{"compound": "melt-quenched amorphous 53SnO₂-13.9In₂O₃-26.5ZnO-6.6Ga₂O₃ (mol%)", "method": "r²SCAN with HSE06's shift", "remark": "a learned potential made the glass", "refractive index at 633 nm": 2.075}
{"compound": "melt-quenched amorphous 47.2SnO₂-19.3Ga₂O₃-28.6ZnO-5In₂O₃ (mol%)", "method": "r²SCAN with HSE06's shift", "remark": "a learned potential made the glass", "refractive index at 633 nm": 2.024}
{"compound": "melt-quenched amorphous 27.7In₂O₃-18.2Al₂O₃-27.7ZnO-26.3SnO₂ (mol%)", "method": "r²SCAN with HSE06's shift", "remark": "a learned potential made the glass", "refractive index at 633 nm": 1.987}
{"compound": "melt-quenched amorphous Si₇₁N₁₃H₁₆ (2.346 g/cm3)", "method": "r²SCAN with HSE06's shift", "remark": "a learned potential made the glass; this method failed a lab check: refractive index", "refractive index at 633 nm": 3.747}
{"compound": "amorphous In73Ga18Zn9 oxide", "method": "r²SCAN with HSE06's shift", "remark": "a learned potential made the glass", "refractive index at 633 nm": 2.105}
{"compound": "amorphous Sn50Ga40Mg10 oxide", "method": "r²SCAN with HSE06's shift", "remark": "a learned potential made the glass", "refractive index at 633 nm": 1.983}
{"compound": "amorphous B58H33Si9 at 1.526 g/cm³", "method": "r²SCAN with HSE06's shift", "remark": "a learned potential made the glass; this method failed a lab check: refractive index", "refractive index at 633 nm": 2.565}
{"compound": "melt-quenched amorphous 39.9In₂O₃-36.4GeO₂-16.8ZnO-7HfO₂ (mol%)", "method": "r²SCAN with HSE06's shift", "remark": "a learned potential made the glass", "refractive index at 633 nm": 2.011}